PET-MAD (a learned potential, grain ang: 16, relaxed ang: 12) run on Ru (11-23) grain boundary with substitutional S at the loose site finished: mean segregation energy ΔE_seg per point defect = -1.84 eV, grain boundary energy per unit area = 0.546 J/m^2, GB excess volume = 0.620 Å
PET-MAD (a learned potential) run on second variant of the (31-40) grain boundary in ruthenium with the atom at its most crowded site removed finished: mean segregation energy ΔE_seg per point defect = -0.385 eV, grain boundary energy per unit area = 2.44 J/m^2, GB excess volume = 0.426 Å